CaNb2Ru3 in No. 123 was studied in HSE06 hybrid DFT, where its DOS within ~0.4 eV of EF equals 0.339 states/eV per atom. Within r2SCAN+rVV10, Zr3Ge in No. 82 is found to have a DOS within ~0.4 eV of EF of 0.915 states/eV per atom. Within HSE06 hybrid DFT, InGa2As2Sb in I-4m2 (remark: doubtful: it includes the strain energy of another functional's geometry) is found to have a heat of formation of -0.33 eV/atom. CsCrTe2 in No. 160 was studied in HISS, where its computed largest eigenvalue gap in the neighborhood of the Fermi level equals 0.962 eV, its computed HOMO-LUMO gap equals 0.962 eV and its maximum atom-resolved spin moment equals 3.611 Bohr magnetons. Within DFT (PBEsol), a (110)-cut slab of HfAgCuIn (~14 Å thick, outermost Ag replaced by Li) is found to have a mean nearest-neighbour (NN) spacing of 2.750 Å, a height difference Δz between the highest and lowest atoms of 13.38 Å and a substituent–host nearest-neighbor distance in the film of 2.804 Å. Within HSE06 hybrid DFT, the (001) surface of V10Mo in C2/m (11.2 Å film) is found to have a vacuum work function of 3.91 eV. Hf6AlInP2 in No. 38 was studied in DFT (PBEsol), where its DOS within ~0.4 eV of EF equals 0.638 states/eV per atom and its mixing enthalpy with respect to Cmcm Hf3AlP and Cmcm Hf3InP equals -3.644 meV atom⁻¹. Within HLE17, substitutional Ge on the O site (site 3 of 3) in BaNb2O6 in No. 55 (8.33% Ge substitution) (remark: doubtful: the moment doesn't fit the electron count, so bands are partly filled on this k-mesh) is found to have a net spin magnetic moment per cell of 1.17 Bohr magnetons and a maximum atom-resolved spin moment of 0.251 Bohr magnetons. Ti6Ni7 in No. 166 was studied in MEAM (force field), where its incompressibility equals 144 GPa. Within r2SCAN meta-GGA, the (111) surface of PdIn2 in Fm-3m (18.3 Å film) is found to have a vacuum work function of 4.09 eV. Ti3NbFe2 in P4/mmm was studied in DFT (PBEsol), where its lowest Γ-point phonon frequency excluding acoustic modes (imaginary reported as negative) equals 107.0 cm⁻¹. The neutral C vacancy (site 3 of 6) in ZrTaC2 in No. 156 (periodic cell with 36 atoms) was studied in r2SCAN meta-GGA, where its DOS within ~0.4 eV of EF equals 0.227 states/eV per atom. Within optPBE-vdW, the neutral Ge vacancy (site 5 of 7) in Ge7C in No. 44 (32-atom supercell, C-rich conditions) (remark: doubtful: it includes the strain energy of another functional's geometry) is found to have a formation energy of 1.97 eV. a (010)-oriented ZrRhGe surface in No. 62 (8.0 Å thick film) was studied in vdW-DF2, where its DOS within ~0.2 eV of EF equals 0.703 states/eV per atom. a (010)-oriented In4AlN5 surface in No. 8 (6.9 Å thick film) was studied in HSE06 hybrid DFT, where its mean nearest-neighbour (NN) spacing equals 1.991 Å, its geometric slab thickness excluding atomic radii equals 5.368 Å and its minimum nearest-neighbour distance equals 1.792 Å. Within DFT (PBEsol), the (10-10) surface of Mg3La3Ir2Au in P-62m (19.6 Å film) is found to have a DOS within ~0.2 eV of EF of 0.640 states/eV per atom. a (100)-oriented ZrPd3 surface in No. 139 (4.0 Å thick film) was studied in SOGGA, where its surface energy γ equals 2.26 J/m^2. Substitutional Cd on the Al site in Ca2AlO4 in No. 139 (substitution level 1/5) was studied in r2SCAN+SOC, where its substitution energy equals 7.83 eV. Within DFT (PBEsol), substitutional Hf on the Zr site (6-fold site) in Zr3Ge2 in No. 127 (8.33% Hf substitution) is found to have a DOS within ~0.4 eV of EF of 0.700 states/eV per atom. Within HSE06+D3(BJ), a two-dimensional (2D) nanosheet of Ti2VSe6 in No. 12 (1 ML) (remark: doubtful: it includes the strain energy of another functional's geometry) is found to have a heat of formation of -0.96 eV/atom. Within DFT (PBEsol), Nb6Mo5Co in No. 71 is found to have an average volume per atom of 15.9 Å^3/atom. Within optB88-vdW, a neutral Ga vacancy in CsGaBr4 in Pnma (24-atom cell, from the pure elements) (remark: doubtful: it includes the strain energy of another functional's geometry) is found to have a formation energy of 4.90 eV. LaZrSbO6 in P312 was studied in DFT (PBEsol), where its second-order elastic constant C33 equals 145.9 GPa, its second-order elastic constant C44 equals 56.61 GPa, its Poisson's ratio (Voigt–Reuss–Hill average) equals 0.325, its polycrystalline longitudinal sound velocity equals 5.970 km s⁻¹, its polycrystalline shear wave velocity equals 3.040 km s⁻¹ and its Debye temperature (elastic) equals 417.2 K. Within SOGGA, a (10-10)-oriented Ta2PtAl3 surface in No. 194 (8.9 Å thick film) (remark: doubtful: it includes the strain energy of another functional's geometry) is found to have a surface energy γ of 2.35 J/m^2.